Calculated properties

According to HSE06 ΔSCF on r2SCAN geometries, a Zn atom (neighbours O at 1.93, 2.04, 2.13 and 2.45 Å; H at 1.68 Å; nearest metal Ga at 2.86 Å; 1.68 Å from the defect) at interstitial H (charge -1; as H on metal; nearest metals Zn at 1.7 Å, Ga at 1.8 Å, Zn at 3.1 Å, Zn at 3.2 Å and Ga at 3.2 Å) in amorphous gallium zinc oxide with an atomic Ga:Zn ratio of 1:1 (remark: not checked against measurements; a learned potential made the glass; usually not the lowest form at this charge; without the cell's charged background, about 0.2 eV higher per unit of positive charge) has a core-level Zn 2p binding-energy shift (relative to its element's mean in the defect-free film) of -0.54 eV.
According to HSE06 ΔSCF on r2SCAN geometries, the scandium–zinc complex (ScGa–ZnGa) in α-gallium mononitride (charge -1, atom: Zn with 4 N at 2.02 Å, part of the defect) (remark: such values missed their lab check, which had only other elements) has a core-level Zn 2p binding-energy shift (relative to Zn on Ga's site at charge -1) of 0.05 eV.
At the HSE06 ΔSCF on r2SCAN geometries level, a Zn atom (with a share of the trapped electrons; neighbours O at 1.96 and 2.00 Å; H at 2.09 Å; nearest metal Zn at 2.46 Å; 1.55 Å from the defect) at an O vacancy holding one H (charge -1; as H on metal; the missing O was bonded to 4 Zn; nearest metals Zn at 1.6 Å, Zn at 1.8 Å, Zn at 2.1 Å, Zn at 2.3 Å and Zn at 3.1 Å) in amorphous Ga-Zn oxide (Ga:Zn = 1:5) (remark: not checked against measurements; a learned potential made the glass; it may ionize in a larger cell; metals trap two of the electrons, and in HSE06 such forms are almost never as stable as charge +1; without the cell's charged background, about 0.2 eV higher per unit of positive charge) shows a core-level Zn 2p binding-energy shift (relative to its element's mean in the defect-free film) of 0.00 eV.
According to HSE06 ΔSCF on r2SCAN geometries, the nearest metal to an H on metal at an O vacancy holding two H (charge 0) in a-InGaZnO (In:Ga:Zn = 1:3:6) (remark: not checked against measurements; a learned potential made the glass) has a core-level Zn 2p binding-energy shift (relative to its element's mean in the defect-free film, mean over 7 sites where that is Zn) of 0.44 eV, a core-level Zn 2p binding-energy shift (relative to its element's mean in the defect-free film, lowest of 7 sites where that is Zn) of 0.13 eV, a core-level Zn 2p binding-energy shift (relative to its element's mean in the defect-free film, highest of 7 sites where that is Zn) of 0.88 eV and a scatter (1σ) of the core-level Zn 2p binding-energy shift (over 7 sites where that is Zn) of 0.29 eV.
At the HSE06 ΔSCF on r2SCAN geometries level, a Zn atom (with a share of the trapped electrons; neighbours O at 1.92, 2.04 and 2.36 Å; nearest metal Zn at 2.43 Å; 1.55 Å from the defect) at an O vacancy with one H 2.4 Å away (charge -1; as H on metal; the missing O was bonded to 1 In and 2 Zn; the metals nearest to the vacant site are Zn at 1.5 Å, Zn at 1.6 Å, In at 2.4 Å, Zn at 2.8 Å and Zn at 2.9 Å) in a-InGaZnO (In:Ga:Zn = 5:1:6) (remark: not checked against measurements; a learned potential made the glass; it may ionize in a larger cell; metals trap two of the electrons, and in HSE06 such forms are almost never as stable as charge +1; without the cell's charged background, about 0.2 eV higher per unit of positive charge) shows a core-level Zn 2p binding-energy shift (relative to its element's mean in the defect-free film) of -0.12 eV.
At the r2SCAN ΔSCF level, a Zn atom (neighbours O at 2.03, 2.06, 2.11 and 2.28 Å; H at 1.65 Å; nearest metal Zn at 2.80 Å; 1.65 Å from the defect) at an O vacancy holding one H (charge -1; as H on metal; the missing O was bonded to 4 Zn; nearest metals Zn at 1.7 Å, Zn at 1.8 Å, Zn at 2.3 Å, Zn at 3.2 Å and Zn at 3.4 Å) in amorphous indium zinc oxide with an atomic In:Zn ratio of 1:2 (remark: not checked against measurements; a learned potential made the glass; it may ionize in a larger cell; metals trap two of the electrons, and in HSE06 such forms are almost never as stable as charge +1; includes a lasting rearrangement of the glass; without the cell's charged background, about 0.2 eV higher per unit of positive charge) shows a core-level Zn 2p binding-energy shift (relative to its element's mean in the defect-free film) of 0.32 eV.
According to LAK ΔSCF on r2SCAN geometries, the nearest metal to an H on metal at an O vacancy holding two H (charge 0) in a-InGaZnO (In:Ga:Zn = 1:2:1) (remark: not checked against measurements; a learned potential made the glass; some sites include a lasting rearrangement of the glass) has a core-level Zn 2p binding-energy shift (relative to its element's mean in the defect-free film, mean over 4 sites where that is Zn) of 0.11 eV, a core-level Zn 2p binding-energy shift (relative to its element's mean in the defect-free film, lowest of 4 sites where that is Zn) of -0.44 eV, a core-level Zn 2p binding-energy shift (relative to its element's mean in the defect-free film, highest of 4 sites where that is Zn) of 0.50 eV and a scatter (1σ) of the core-level Zn 2p binding-energy shift (over 4 sites where that is Zn) of 0.46 eV.
At the HSE06 ΔSCF on r2SCAN geometries level, a Zn atom (with a share of the trapped electrons; neighbours O at 1.96, 2.01 and 2.16 Å; nearest metal Ga at 2.61 Å; 1.9 Å from the defect) at an O vacancy holding one H (charge -1; as H on metal; the missing O was bonded to 1 Ga and 3 Zn; nearest metals Ga at 1.7 Å, Zn at 1.9 Å, Zn at 2.1 Å, Zn at 2.3 Å and Ga at 3.5 Å) in amorphous Ga-Zn oxide (Ga:Zn = 1:2) (remark: not checked against measurements; a learned potential made the glass; metals trap two of the electrons, and in HSE06 such forms are almost never as stable as charge +1; without the cell's charged background, about 0.2 eV higher per unit of positive charge) shows a core-level Zn 2p binding-energy shift (relative to its element's mean in the defect-free film) of -0.16 eV.